Calculated properties

According to HISS, a germanium–boron defect pair (Ge$_{\mathrm{Si}}$–B$_{\mathrm{Si}}$) in α-quartz SiO$_2$ (P3$_2$21, No. 154) (net spin 1 μB at charge -2 and 0 μB at charge -3, in a metastable form at charge -2) (remark: it has rearranged away from the named sites; one charge is never the lowest (negative U); the pair isn't bound at some charges; an unsure charge correction; such values missed their lab check) has an emission FWHM at 0 K for electron capture in charge state -2 of 0.71 eV and a FWHM at 0 K of the luminescence from hole capture by a centre of charge -3 of 0.66 eV.
According to ωB97M-V/C-PCM//B3LYP-D4, Si nitride Si-N scission by H$_3$PO$_4$ (Si(OH)$_3$-NHSiH$_3$ cluster, aqueous phase) (1 further explicit water, etchant at 1 mol/L, associative path) (remark: this method missed its lab check; ωB97M-V's Si-N barriers are far below those from measured etch rates) has an activation free energy at 25 °C (largest rise from the reactants or any earlier minimum) of 38.2 kJ mol⁻¹ and a log10 of the Eyring rate constant per bond (s⁻¹) at 25 °C and 1 M etchant of 6.1.
At the r2SCAN+rVV10 level, a free-standing (001) film of 6 cation layers cut from monoclinic (P21/c) Hf0.5Zr0.5O2 (Hf and Zr in alternate planes, 2×1 cell, bare, doped with 1 Mg for Hf and 1 O vacancy per 53 Å² cell, dopants in the middle layers) (remark: not checked against measurements) shows a ⟨ECoN⟩ of Mg of 4.9, a mean Mg bond distance of 2.042 Å, a mean Mg Bader charge of 1.69 e, a smallest separation between magnesium and a vacant oxygen site of 2.27 Å and an average change in the vectors between bonded atoms far from any dopant of 0.14 Å.
At the r2SCAN ΔSCF on r2SCAN+rVV10 geometries level, a surface Hf atom (bonded to 6 O, and to N of the adsorbate; 3.2 Å below the adsorbate-free surface's top heavy atom) beside intact adsorbed HNEtMe on amorphous HfO$_2$ surface at a coverage of 6.7 OH per nm² (coverage 0.84 per nm²) (remark: its lab check passed, but had no case like this; one small patch, and a learned potential made the glass; its calibration, in a metal, may not carry over; less sure for a transition metal in a compound) shows a Hf 4f7/2 BE (vs. E$_{vac}$ of the adsorbate-free surface, one-point calibration to experiment) of 20.74 eV.